Computed values

Task: estimate the Boltzmann equation in r²SCAN+rVV10, with H's mass set to 8 result for LiMgAlH6 in P321 (temperature: 300, mass of: H, mass: 8.0).
Answer: share of the lattice thermal conductivity that is tunnelling between modes at 300 K by the Boltzmann equation in r2SCAN, with one element's mass changed 11.61 %, share of the heat-carrying phonons' scattering that is by four-phonon collisions at 300 K by the Boltzmann equation in r2SCAN, with one element's mass changed 5.0 %, free path beyond which half of the heat is carried at 300 K by the Boltzmann equation in r2SCAN, with one element's mass changed 28.3 nm, lattice thermal conductivity along a at 300 K by the Boltzmann equation in r2SCAN, with one element's mass changed 5.42 W/(m K), lattice thermal conductivity along b at 300 K by the Boltzmann equation in r2SCAN, with one element's mass changed 5.42 W/(m K) and lattice thermal conductivity along c at 300 K by the Boltzmann equation in r2SCAN, with one element's mass changed 5.60 W/(m K)

Q: What does Boltzmann equation in r²SCAN, with Sn's mass set to 23 give for monoclinic Na2Sn(C2O4)2 in C2/c, no. 15 (temperature: 300, mass of: Sn, mass: 23.0)?
A: The share of the lattice thermal conductivity that is tunnelling between modes at 300 K by the Boltzmann equation in r2SCAN, with one element's mass changed is 38.52 %, the share of the heat-carrying phonons' scattering that is by four-phonon collisions at 300 K by the Boltzmann equation in r2SCAN, with one element's mass changed is 22.3 %, the free path beyond which half of the heat is carried at 300 K by the Boltzmann equation in r2SCAN, with one element's mass changed is 6.5 nm, the lattice thermal conductivity along a at 300 K by the Boltzmann equation in r2SCAN, with one element's mass changed is 1.21 W/(m K), the lattice thermal conductivity along b at 300 K by the Boltzmann equation in r2SCAN, with one element's mass changed is 0.83 W/(m K) and the lattice thermal conductivity along c at 300 K by the Boltzmann equation in r2SCAN, with one element's mass changed is 1.17 W/(m K).

Q: What does Boltzmann equation in r²SCAN, with Hg's mass set to 24.3 give for monoclinic Cu2HgSiSeS3 in Cm, no. 8 (temperature: 300, mass of: Hg, mass: 24.3)?
A: The share of the lattice thermal conductivity that is tunnelling between modes at 300 K by the Boltzmann equation in r2SCAN, with one element's mass changed is 7.11 %, the share of the heat-carrying phonons' scattering that is by four-phonon collisions at 300 K by the Boltzmann equation in r2SCAN, with one element's mass changed is 19.3 %, the free path beyond which half of the heat is carried at 300 K by the Boltzmann equation in r2SCAN, with one element's mass changed is 59.4 nm, the lattice thermal conductivity along a at 300 K by the Boltzmann equation in r2SCAN, with one element's mass changed is 2.67 W/(m K), the lattice thermal conductivity along b at 300 K by the Boltzmann equation in r2SCAN, with one element's mass changed is 2.76 W/(m K) and the lattice thermal conductivity along c at 300 K by the Boltzmann equation in r2SCAN, with one element's mass changed is 2.01 W/(m K).

Q: What does Boltzmann equation in r²SCAN, with Ga's mass set to 27 give for monoclinic Ga2Al2GeO8 in C2/m, no. 12 (temperature: 300, grain: 20, mass of: Ga, mass: 27.0)?
A: The share of the lattice thermal conductivity that is tunnelling between modes at 300 K by the Boltzmann equation in r2SCAN, with one element's mass changed is 1.92 %, the share of the heat-carrying phonons' scattering that is by four-phonon collisions at 300 K by the Boltzmann equation in r2SCAN, with one element's mass changed is 3.5 %, the free path beyond which half of the heat is carried at 300 K by the Boltzmann equation in r2SCAN, with one element's mass changed is 55.5 nm, the lattice thermal conductivity along a at 300 K by the Boltzmann equation in r2SCAN, with one element's mass changed is 14.86 W/(m K), the lattice thermal conductivity along b at 300 K by the Boltzmann equation in r2SCAN, with one element's mass changed is 35.62 W/(m K) and the lattice thermal conductivity along c at 300 K by the Boltzmann equation in r2SCAN, with one element's mass changed is 19.10 W/(m K).

Q: What does Boltzmann equation in r²SCAN, with Ba's mass set to 300 give for Ba4OF6 in P42/nmc (temperature: 300, mass of: Ba, mass: 300.0)?
A: The share of the lattice thermal conductivity that is tunnelling between modes at 300 K by the Boltzmann equation in r2SCAN, with one element's mass changed is 6.23 %, the share of the heat-carrying phonons' scattering that is by four-phonon collisions at 300 K by the Boltzmann equation in r2SCAN, with one element's mass changed is 8.1 %, the free path beyond which half of the heat is carried at 300 K by the Boltzmann equation in r2SCAN, with one element's mass changed is 52.7 nm, the lattice thermal conductivity along a at 300 K by the Boltzmann equation in r2SCAN, with one element's mass changed is 4.02 W/(m K), the lattice thermal conductivity along b at 300 K by the Boltzmann equation in r2SCAN, with one element's mass changed is 4.02 W/(m K) and the lattice thermal conductivity along c at 300 K by the Boltzmann equation in r2SCAN, with one element's mass changed is 3.61 W/(m K).

Task: estimate the Boltzmann equation in r²SCAN+rVV10, with Be's mass set to 112.4 result for chalcopyrite BeSiAs2 (temperature: 300, grain: 20, mass of: Be, mass: 112.4).
Answer: share of the lattice thermal conductivity that is tunnelling between modes at 300 K by the Boltzmann equation in r2SCAN, with one element's mass changed 0.49 %, share of the heat-carrying phonons' scattering that is by four-phonon collisions at 300 K by the Boltzmann equation in r2SCAN, with one element's mass changed 5.2 %, free path beyond which half of the heat is carried at 300 K by the Boltzmann equation in r2SCAN, with one element's mass changed 237.1 nm, lattice thermal conductivity along a at 300 K by the Boltzmann equation in r2SCAN, with one element's mass changed 26.51 W/(m K), lattice thermal conductivity along b at 300 K by the Boltzmann equation in r2SCAN, with one element's mass changed 26.51 W/(m K) and lattice thermal conductivity along c at 300 K by the Boltzmann equation in r2SCAN, with one element's mass changed 26.72 W/(m K)

Task: estimate the Boltzmann equation in r²SCAN, with S's mass set to 71 result for rock-salt MgS in Fm-3m, no. 225 (temperature: 300, mass of: S, mass: 71.0).
Answer: share of the lattice thermal conductivity that is tunnelling between modes at 300 K by the Boltzmann equation in r2SCAN, with one element's mass changed 0.72 %, share of the heat-carrying phonons' scattering that is by four-phonon collisions at 300 K by the Boltzmann equation in r2SCAN, with one element's mass changed 18.1 %, free path beyond which half of the heat is carried at 300 K by the Boltzmann equation in r2SCAN, with one element's mass changed 55.4 nm, lattice thermal conductivity along a at 300 K by the Boltzmann equation in r2SCAN, with one element's mass changed 16.48 W/(m K), lattice thermal conductivity along b at 300 K by the Boltzmann equation in r2SCAN, with one element's mass changed 16.48 W/(m K) and lattice thermal conductivity along c at 300 K by the Boltzmann equation in r2SCAN, with one element's mass changed 16.48 W/(m K)

Task: estimate the Boltzmann equation in r²SCAN+rVV10, with As's mass set to 127.6 result for tetragonal CuGa2AsTe2 in I-4m2, no. 119 (temperature: 300, mass of: As, mass: 127.6).
Answer: share of the lattice thermal conductivity that is tunnelling between modes at 300 K by the Boltzmann equation in r2SCAN, with one element's mass changed 0.54 %, share of the heat-carrying phonons' scattering that is by four-phonon collisions at 300 K by the Boltzmann equation in r2SCAN, with one element's mass changed 16.6 %, free path beyond which half of the heat is carried at 300 K by the Boltzmann equation in r2SCAN, with one element's mass changed 205.6 nm, lattice thermal conductivity along a at 300 K by the Boltzmann equation in r2SCAN, with one element's mass changed 18.71 W/(m K), lattice thermal conductivity along b at 300 K by the Boltzmann equation in r2SCAN, with one element's mass changed 18.71 W/(m K) and lattice thermal conductivity along c at 300 K by the Boltzmann equation in r2SCAN, with one element's mass changed 12.21 W/(m K)

Task: estimate the Boltzmann equation in r²SCAN, with Cs's mass set to 39.1 result for orthorhombic CsCu2TaSe4 in Ama2, no. 40 (temperature: 300, mass of: Cs, mass: 39.1).
Answer: share of the lattice thermal conductivity that is tunnelling between modes at 300 K by the Boltzmann equation in r2SCAN, with one element's mass changed 7.97 %, share of the heat-carrying phonons' scattering that is by four-phonon collisions at 300 K by the Boltzmann equation in r2SCAN, with one element's mass changed 15.5 %, free path beyond which half of the heat is carried at 300 K by the Boltzmann equation in r2SCAN, with one element's mass changed 15.9 nm, lattice thermal conductivity along a at 300 K by the Boltzmann equation in r2SCAN, with one element's mass changed 0.66 W/(m K), lattice thermal conductivity along b at 300 K by the Boltzmann equation in r2SCAN, with one element's mass changed 0.26 W/(m K) and lattice thermal conductivity along c at 300 K by the Boltzmann equation in r2SCAN, with one element's mass changed 1.48 W/(m K)

Task: estimate the Boltzmann equation in r²SCAN, with Sb's mass set to 74.9 result for hexagonal Ca3SbBO3 in P63/mmc, no. 194 (temperature: 300, mass of: Sb, mass: 74.9).
Answer: share of the lattice thermal conductivity that is tunnelling between modes at 300 K by the Boltzmann equation in r2SCAN, with one element's mass changed 10.17 %, share of the heat-carrying phonons' scattering that is by four-phonon collisions at 300 K by the Boltzmann equation in r2SCAN, with one element's mass changed 16.2 %, free path beyond which half of the heat is carried at 300 K by the Boltzmann equation in r2SCAN, with one element's mass changed 17.5 nm, lattice thermal conductivity along a at 300 K by the Boltzmann equation in r2SCAN, with one element's mass changed 2.62 W/(m K), lattice thermal conductivity along b at 300 K by the Boltzmann equation in r2SCAN, with one element's mass changed 2.62 W/(m K) and lattice thermal conductivity along c at 300 K by the Boltzmann equation in r2SCAN, with one element's mass changed 2.91 W/(m K)

Task: estimate the Boltzmann equation in r²SCAN+rVV10, with S's mass set to 74.9 result for HgGa4As4S in I-4 (temperature: 300, grain: 20, mass of: S, mass: 74.9).
Answer: share of the lattice thermal conductivity that is tunnelling between modes at 300 K by the Boltzmann equation in r2SCAN, with one element's mass changed 3.49 %, share of the heat-carrying phonons' scattering that is by four-phonon collisions at 300 K by the Boltzmann equation in r2SCAN, with one element's mass changed 13.9 %, free path beyond which half of the heat is carried at 300 K by the Boltzmann equation in r2SCAN, with one element's mass changed 104.0 nm, lattice thermal conductivity along a at 300 K by the Boltzmann equation in r2SCAN, with one element's mass changed 3.66 W/(m K), lattice thermal conductivity along b at 300 K by the Boltzmann equation in r2SCAN, with one element's mass changed 3.66 W/(m K) and lattice thermal conductivity along c at 300 K by the Boltzmann equation in r2SCAN, with one element's mass changed 3.97 W/(m K)

Task: estimate the Boltzmann equation in r²SCAN, with Cd's mass set to 65.4 result for monoclinic Cu2CdSiSe2S2 in C2, no. 5 (temperature: 300, mass of: Cd, mass: 65.4).
Answer: share of the lattice thermal conductivity that is tunnelling between modes at 300 K by the Boltzmann equation in r2SCAN, with one element's mass changed 3.15 %, share of the heat-carrying phonons' scattering that is by four-phonon collisions at 300 K by the Boltzmann equation in r2SCAN, with one element's mass changed 14.6 %, free path beyond which half of the heat is carried at 300 K by the Boltzmann equation in r2SCAN, with one element's mass changed 111.9 nm, lattice thermal conductivity along a at 300 K by the Boltzmann equation in r2SCAN, with one element's mass changed 3.29 W/(m K), lattice thermal conductivity along b at 300 K by the Boltzmann equation in r2SCAN, with one element's mass changed 3.49 W/(m K) and lattice thermal conductivity along c at 300 K by the Boltzmann equation in r2SCAN, with one element's mass changed 3.65 W/(m K)

Task: estimate the Boltzmann equation in r²SCAN+rVV10, with Al's mass set to 69.7 result for trigonal Bi4Al2S9 in P-3c1, no. 165 (temperature: 300, mass of: Al, mass: 69.7).
Answer: share of the lattice thermal conductivity that is tunnelling between modes at 300 K by the Boltzmann equation in r2SCAN, with one element's mass changed 33.70 %, share of the heat-carrying phonons' scattering that is by four-phonon collisions at 300 K by the Boltzmann equation in r2SCAN, with one element's mass changed 8.8 %, free path beyond which half of the heat is carried at 300 K by the Boltzmann equation in r2SCAN, with one element's mass changed 18.1 nm, lattice thermal conductivity along a at 300 K by the Boltzmann equation in r2SCAN, with one element's mass changed 1.11 W/(m K), lattice thermal conductivity along b at 300 K by the Boltzmann equation in r2SCAN, with one element's mass changed 1.11 W/(m K) and lattice thermal conductivity along c at 300 K by the Boltzmann equation in r2SCAN, with one element's mass changed 1.29 W/(m K)

Task: estimate the Boltzmann equation in r²SCAN, with Mg's mass set to 65.4 result for monoclinic MgBe2Te3 in Cc, no. 9 (temperature: 300, mass of: Mg, mass: 65.4).
Answer: share of the lattice thermal conductivity that is tunnelling between modes at 300 K by the Boltzmann equation in r2SCAN, with one element's mass changed 1.14 %, share of the heat-carrying phonons' scattering that is by four-phonon collisions at 300 K by the Boltzmann equation in r2SCAN, with one element's mass changed 6.5 %, free path beyond which half of the heat is carried at 300 K by the Boltzmann equation in r2SCAN, with one element's mass changed 186.2 nm, lattice thermal conductivity along a at 300 K by the Boltzmann equation in r2SCAN, with one element's mass changed 10.99 W/(m K), lattice thermal conductivity along b at 300 K by the Boltzmann equation in r2SCAN, with one element's mass changed 10.34 W/(m K) and lattice thermal conductivity along c at 300 K by the Boltzmann equation in r2SCAN, with one element's mass changed 10.87 W/(m K)

Task: estimate the Boltzmann equation in r²SCAN, with S's mass set to 16 result for tetragonal ZrOS (temperature: 300, grain: 20, mass of: S, mass: 16.0).
Answer: share of the lattice thermal conductivity that is tunnelling between modes at 300 K by the Boltzmann equation in r2SCAN, with one element's mass changed 1.42 %, share of the heat-carrying phonons' scattering that is by four-phonon collisions at 300 K by the Boltzmann equation in r2SCAN, with one element's mass changed 2.5 %, free path beyond which half of the heat is carried at 300 K by the Boltzmann equation in r2SCAN, with one element's mass changed 47.9 nm, lattice thermal conductivity along a at 300 K by the Boltzmann equation in r2SCAN, with one element's mass changed 20.43 W/(m K), lattice thermal conductivity along b at 300 K by the Boltzmann equation in r2SCAN, with one element's mass changed 20.43 W/(m K) and lattice thermal conductivity along c at 300 K by the Boltzmann equation in r2SCAN, with one element's mass changed 12.82 W/(m K)

Q: What does Boltzmann equation in r²SCAN, with Cd's mass set to 9 give for tetragonal CdBe4Te5 in I-4m2, no. 119 (temperature: 300, mass of: Cd, mass: 9.0)?
A: The share of the lattice thermal conductivity that is tunnelling between modes at 300 K by the Boltzmann equation in r2SCAN, with one element's mass changed is 0.46 %, the share of the heat-carrying phonons' scattering that is by four-phonon collisions at 300 K by the Boltzmann equation in r2SCAN, with one element's mass changed is 8.9 %, the free path beyond which half of the heat is carried at 300 K by the Boltzmann equation in r2SCAN, with one element's mass changed is 80.6 nm, the lattice thermal conductivity along a at 300 K by the Boltzmann equation in r2SCAN, with one element's mass changed is 26.39 W/(m K), the lattice thermal conductivity along b at 300 K by the Boltzmann equation in r2SCAN, with one element's mass changed is 26.39 W/(m K) and the lattice thermal conductivity along c at 300 K by the Boltzmann equation in r2SCAN, with one element's mass changed is 12.61 W/(m K).

Task: estimate the Boltzmann equation in r²SCAN, with Be's mass set to 24.3 result for tetragonal BeSnP2 in I-42d, no. 122 (temperature: 300, grain: 20, mass of: Be, mass: 24.3).
Answer: share of the lattice thermal conductivity that is tunnelling between modes at 300 K by the Boltzmann equation in r2SCAN, with one element's mass changed 1.00 %, share of the heat-carrying phonons' scattering that is by four-phonon collisions at 300 K by the Boltzmann equation in r2SCAN, with one element's mass changed 4.0 %, free path beyond which half of the heat is carried at 300 K by the Boltzmann equation in r2SCAN, with one element's mass changed 287.1 nm, lattice thermal conductivity along a at 300 K by the Boltzmann equation in r2SCAN, with one element's mass changed 25.36 W/(m K), lattice thermal conductivity along b at 300 K by the Boltzmann equation in r2SCAN, with one element's mass changed 25.36 W/(m K) and lattice thermal conductivity along c at 300 K by the Boltzmann equation in r2SCAN, with one element's mass changed 24.01 W/(m K)

Task: estimate the Boltzmann equation in r²SCAN, with Lu's mass set to 45 result for Lu2Sn2O7 in Fd-3m (temperature: 300, mass of: Lu, mass: 45.0).
Answer: share of the lattice thermal conductivity that is tunnelling between modes at 300 K by the Boltzmann equation in r2SCAN, with one element's mass changed 18.45 %, share of the heat-carrying phonons' scattering that is by four-phonon collisions at 300 K by the Boltzmann equation in r2SCAN, with one element's mass changed 10.1 %, free path beyond which half of the heat is carried at 300 K by the Boltzmann equation in r2SCAN, with one element's mass changed 57.0 nm, lattice thermal conductivity along a at 300 K by the Boltzmann equation in r2SCAN, with one element's mass changed 4.01 W/(m K), lattice thermal conductivity along b at 300 K by the Boltzmann equation in r2SCAN, with one element's mass changed 4.01 W/(m K) and lattice thermal conductivity along c at 300 K by the Boltzmann equation in r2SCAN, with one element's mass changed 4.01 W/(m K)

Q: What does Boltzmann equation in r²SCAN, with Zn's mass set to 24.3 give for ilmenite-type ZnGeO3 (temperature: 300, grain: 20, mass of: Zn, mass: 24.3)?
A: The share of the lattice thermal conductivity that is tunnelling between modes at 300 K by the Boltzmann equation in r2SCAN, with one element's mass changed is 4.00 %, the share of the heat-carrying phonons' scattering that is by four-phonon collisions at 300 K by the Boltzmann equation in r2SCAN, with one element's mass changed is 8.0 %, the free path beyond which half of the heat is carried at 300 K by the Boltzmann equation in r2SCAN, with one element's mass changed is 41.0 nm, the lattice thermal conductivity along a at 300 K by the Boltzmann equation in r2SCAN, with one element's mass changed is 13.97 W/(m K), the lattice thermal conductivity along b at 300 K by the Boltzmann equation in r2SCAN, with one element's mass changed is 13.97 W/(m K) and the lattice thermal conductivity along c at 300 K by the Boltzmann equation in r2SCAN, with one element's mass changed is 8.95 W/(m K).

Q: What does Boltzmann equation in r²SCAN, with Se's mass set to 32.1 give for rhombohedral ZnBe3Se4 in R3m, no. 160 (temperature: 300, mass of: Se, mass: 32.1)?
A: The share of the lattice thermal conductivity that is tunnelling between modes at 300 K by the Boltzmann equation in r2SCAN, with one element's mass changed is 1.03 %, the share of the heat-carrying phonons' scattering that is by four-phonon collisions at 300 K by the Boltzmann equation in r2SCAN, with one element's mass changed is 6.8 %, the free path beyond which half of the heat is carried at 300 K by the Boltzmann equation in r2SCAN, with one element's mass changed is 95.4 nm, the lattice thermal conductivity along a at 300 K by the Boltzmann equation in r2SCAN, with one element's mass changed is 32.18 W/(m K), the lattice thermal conductivity along b at 300 K by the Boltzmann equation in r2SCAN, with one element's mass changed is 32.18 W/(m K) and the lattice thermal conductivity along c at 300 K by the Boltzmann equation in r2SCAN, with one element's mass changed is 15.61 W/(m K).

Task: estimate the Boltzmann equation in r²SCAN, with In's mass set to 69.7 result for hexagonal YInO3 in P63cm, no. 185 (temperature: 300, mass of: In, mass: 69.7).
Answer: share of the lattice thermal conductivity that is tunnelling between modes at 300 K by the Boltzmann equation in r2SCAN, with one element's mass changed 5.29 %, share of the heat-carrying phonons' scattering that is by four-phonon collisions at 300 K by the Boltzmann equation in r2SCAN, with one element's mass changed 2.9 %, free path beyond which half of the heat is carried at 300 K by the Boltzmann equation in r2SCAN, with one element's mass changed 102.5 nm, lattice thermal conductivity along a at 300 K by the Boltzmann equation in r2SCAN, with one element's mass changed 11.99 W/(m K), lattice thermal conductivity along b at 300 K by the Boltzmann equation in r2SCAN, with one element's mass changed 11.99 W/(m K) and lattice thermal conductivity along c at 300 K by the Boltzmann equation in r2SCAN, with one element's mass changed 13.76 W/(m K)

Task: estimate the Boltzmann equation in r²SCAN, with Se's mass set to 32.1 result for stannite CuZn2GaSe4 in I-42m, no. 121 (temperature: 300, mass of: Se, mass: 32.1).
Answer: share of the lattice thermal conductivity that is tunnelling between modes at 300 K by the Boltzmann equation in r2SCAN, with one element's mass changed 1.10 %, share of the heat-carrying phonons' scattering that is by four-phonon collisions at 300 K by the Boltzmann equation in r2SCAN, with one element's mass changed 19.8 %, free path beyond which half of the heat is carried at 300 K by the Boltzmann equation in r2SCAN, with one element's mass changed 249.9 nm, lattice thermal conductivity along a at 300 K by the Boltzmann equation in r2SCAN, with one element's mass changed 14.09 W/(m K), lattice thermal conductivity along b at 300 K by the Boltzmann equation in r2SCAN, with one element's mass changed 14.09 W/(m K) and lattice thermal conductivity along c at 300 K by the Boltzmann equation in r2SCAN, with one element's mass changed 15.02 W/(m K)

Task: estimate the Boltzmann equation in r²SCAN, with In's mass set to 27 result for InAl2F9 in P-3c1 (temperature: 300, grain: 20, mass of: In, mass: 27.0).
Answer: share of the lattice thermal conductivity that is tunnelling between modes at 300 K by the Boltzmann equation in r2SCAN, with one element's mass changed 14.14 %, share of the heat-carrying phonons' scattering that is by four-phonon collisions at 300 K by the Boltzmann equation in r2SCAN, with one element's mass changed 10.1 %, free path beyond which half of the heat is carried at 300 K by the Boltzmann equation in r2SCAN, with one element's mass changed 19.3 nm, lattice thermal conductivity along a at 300 K by the Boltzmann equation in r2SCAN, with one element's mass changed 5.37 W/(m K), lattice thermal conductivity along b at 300 K by the Boltzmann equation in r2SCAN, with one element's mass changed 5.37 W/(m K) and lattice thermal conductivity along c at 300 K by the Boltzmann equation in r2SCAN, with one element's mass changed 8.94 W/(m K)

Task: estimate the Boltzmann equation in r²SCAN, with Sr's mass set to 40 result for Sr4Ti5Si4O22 in C2/m (temperature: 300, mass of: Sr, mass: 40.0).
Answer: share of the lattice thermal conductivity that is tunnelling between modes at 300 K by the Boltzmann equation in r2SCAN, with one element's mass changed 19.21 %, share of the heat-carrying phonons' scattering that is by four-phonon collisions at 300 K by the Boltzmann equation in r2SCAN, with one element's mass changed 10.6 %, free path beyond which half of the heat is carried at 300 K by the Boltzmann equation in r2SCAN, with one element's mass changed 23.5 nm, lattice thermal conductivity along a at 300 K by the Boltzmann equation in r2SCAN, with one element's mass changed 3.63 W/(m K), lattice thermal conductivity along b at 300 K by the Boltzmann equation in r2SCAN, with one element's mass changed 6.39 W/(m K) and lattice thermal conductivity along c at 300 K by the Boltzmann equation in r2SCAN, with one element's mass changed 4.04 W/(m K)

Task: estimate the Boltzmann equation in r²SCAN, with Li's mass set to 107.9 result for LiAgAl2Se4 in I-4 (temperature: 300, mass of: Li, mass: 107.9).
Answer: share of the lattice thermal conductivity that is tunnelling between modes at 300 K by the Boltzmann equation in r2SCAN, with one element's mass changed 4.74 %, share of the heat-carrying phonons' scattering that is by four-phonon collisions at 300 K by the Boltzmann equation in r2SCAN, with one element's mass changed 20.5 %, free path beyond which half of the heat is carried at 300 K by the Boltzmann equation in r2SCAN, with one element's mass changed 94.9 nm, lattice thermal conductivity along a at 300 K by the Boltzmann equation in r2SCAN, with one element's mass changed 2.15 W/(m K), lattice thermal conductivity along b at 300 K by the Boltzmann equation in r2SCAN, with one element's mass changed 2.15 W/(m K) and lattice thermal conductivity along c at 300 K by the Boltzmann equation in r2SCAN, with one element's mass changed 1.94 W/(m K)

Q: What does Boltzmann equation in r²SCAN+rVV10, with Cd's mass set to 200.6 give for tetragonal CuCd2AlTe4 in I-42m, no. 121 (temperature: 300, grain: 50, mass of: Cd, mass: 200.6)?
A: The share of the lattice thermal conductivity that is tunnelling between modes at 300 K by the Boltzmann equation in r2SCAN, with one element's mass changed is 1.92 %, the share of the heat-carrying phonons' scattering that is by four-phonon collisions at 300 K by the Boltzmann equation in r2SCAN, with one element's mass changed is 18.4 %, the free path beyond which half of the heat is carried at 300 K by the Boltzmann equation in r2SCAN, with one element's mass changed is 122.0 nm, the lattice thermal conductivity along a at 300 K by the Boltzmann equation in r2SCAN, with one element's mass changed is 3.99 W/(m K), the lattice thermal conductivity along b at 300 K by the Boltzmann equation in r2SCAN, with one element's mass changed is 3.99 W/(m K) and the lattice thermal conductivity along c at 300 K by the Boltzmann equation in r2SCAN, with one element's mass changed is 2.97 W/(m K).

Task: estimate the Boltzmann equation in r²SCAN, with Zr's mass set to 24.3 result for rhombohedral MgZrO3 in R-3, no. 148 (temperature: 300, mass of: Zr, mass: 24.3).
Answer: share of the lattice thermal conductivity that is tunnelling between modes at 300 K by the Boltzmann equation in r2SCAN, with one element's mass changed 4.60 %, share of the heat-carrying phonons' scattering that is by four-phonon collisions at 300 K by the Boltzmann equation in r2SCAN, with one element's mass changed 5.3 %, free path beyond which half of the heat is carried at 300 K by the Boltzmann equation in r2SCAN, with one element's mass changed 36.2 nm, lattice thermal conductivity along a at 300 K by the Boltzmann equation in r2SCAN, with one element's mass changed 11.72 W/(m K), lattice thermal conductivity along b at 300 K by the Boltzmann equation in r2SCAN, with one element's mass changed 11.72 W/(m K) and lattice thermal conductivity along c at 300 K by the Boltzmann equation in r2SCAN, with one element's mass changed 11.08 W/(m K)

Q: What does Boltzmann equation in r²SCAN+rVV10, with Ca's mass set to 207.2 give for monoclinic Ca2P2Se6 in P21/c, no. 14 (temperature: 300, mass of: Ca, mass: 207.2)?
A: The share of the lattice thermal conductivity that is tunnelling between modes at 300 K by the Boltzmann equation in r2SCAN, with one element's mass changed is 14.76 %, the share of the heat-carrying phonons' scattering that is by four-phonon collisions at 300 K by the Boltzmann equation in r2SCAN, with one element's mass changed is 16.5 %, the free path beyond which half of the heat is carried at 300 K by the Boltzmann equation in r2SCAN, with one element's mass changed is 31.5 nm, the lattice thermal conductivity along a at 300 K by the Boltzmann equation in r2SCAN, with one element's mass changed is 0.77 W/(m K), the lattice thermal conductivity along b at 300 K by the Boltzmann equation in r2SCAN, with one element's mass changed is 0.77 W/(m K) and the lattice thermal conductivity along c at 300 K by the Boltzmann equation in r2SCAN, with one element's mass changed is 0.72 W/(m K).

Task: estimate the Boltzmann equation in r²SCAN, with As's mass set to 31 result for monoclinic BeGeAsP in Cc, no. 9 (temperature: 300, mass of: As, mass: 31.0).
Answer: share of the lattice thermal conductivity that is tunnelling between modes at 300 K by the Boltzmann equation in r2SCAN, with one element's mass changed 0.00 %, share of the heat-carrying phonons' scattering that is by four-phonon collisions at 300 K by the Boltzmann equation in r2SCAN, with one element's mass changed 5.0 %, free path beyond which half of the heat is carried at 300 K by the Boltzmann equation in r2SCAN, with one element's mass changed 385.6 nm, lattice thermal conductivity along a at 300 K by the Boltzmann equation in r2SCAN, with one element's mass changed 49.70 W/(m K), lattice thermal conductivity along b at 300 K by the Boltzmann equation in r2SCAN, with one element's mass changed 52.40 W/(m K) and lattice thermal conductivity along c at 300 K by the Boltzmann equation in r2SCAN, with one element's mass changed 51.17 W/(m K)

Task: estimate the Boltzmann equation in r²SCAN, with Li's mass set to 64 result for chalcopyrite LiAlTe2 (temperature: 300, mass of: Li, mass: 64.0).
Answer: share of the lattice thermal conductivity that is tunnelling between modes at 300 K by the Boltzmann equation in r2SCAN, with one element's mass changed 2.13 %, share of the heat-carrying phonons' scattering that is by four-phonon collisions at 300 K by the Boltzmann equation in r2SCAN, with one element's mass changed 13.2 %, free path beyond which half of the heat is carried at 300 K by the Boltzmann equation in r2SCAN, with one element's mass changed 88.7 nm, lattice thermal conductivity along a at 300 K by the Boltzmann equation in r2SCAN, with one element's mass changed 3.52 W/(m K), lattice thermal conductivity along b at 300 K by the Boltzmann equation in r2SCAN, with one element's mass changed 3.52 W/(m K) and lattice thermal conductivity along c at 300 K by the Boltzmann equation in r2SCAN, with one element's mass changed 4.14 W/(m K)

Task: estimate the Boltzmann equation in r²SCAN+rVV10, with Mg's mass set to 65.4 result for tetragonal ordered Mg0.2Zn0.8Te in I-4, no. 82 (temperature: 300, mass of: Mg, mass: 65.4).
Answer: share of the lattice thermal conductivity that is tunnelling between modes at 300 K by the Boltzmann equation in r2SCAN, with one element's mass changed 1.07 %, share of the heat-carrying phonons' scattering that is by four-phonon collisions at 300 K by the Boltzmann equation in r2SCAN, with one element's mass changed 20.1 %, free path beyond which half of the heat is carried at 300 K by the Boltzmann equation in r2SCAN, with one element's mass changed 396.8 nm, lattice thermal conductivity along a at 300 K by the Boltzmann equation in r2SCAN, with one element's mass changed 13.42 W/(m K), lattice thermal conductivity along b at 300 K by the Boltzmann equation in r2SCAN, with one element's mass changed 13.42 W/(m K) and lattice thermal conductivity along c at 300 K by the Boltzmann equation in r2SCAN, with one element's mass changed 13.20 W/(m K)

Q: What does Boltzmann equation in r²SCAN, with Cs's mass set to 23 give for orthorhombic CsNa2P in Pmmn, no. 59 (temperature: 300, mass of: Cs, mass: 23.0)?
A: The share of the lattice thermal conductivity that is tunnelling between modes at 300 K by the Boltzmann equation in r2SCAN, with one element's mass changed is 14.19 %, the share of the heat-carrying phonons' scattering that is by four-phonon collisions at 300 K by the Boltzmann equation in r2SCAN, with one element's mass changed is 9.9 %, the free path beyond which half of the heat is carried at 300 K by the Boltzmann equation in r2SCAN, with one element's mass changed is 8.8 nm, the lattice thermal conductivity along a at 300 K by the Boltzmann equation in r2SCAN, with one element's mass changed is 2.10 W/(m K), the lattice thermal conductivity along b at 300 K by the Boltzmann equation in r2SCAN, with one element's mass changed is 1.28 W/(m K) and the lattice thermal conductivity along c at 300 K by the Boltzmann equation in r2SCAN, with one element's mass changed is 0.84 W/(m K).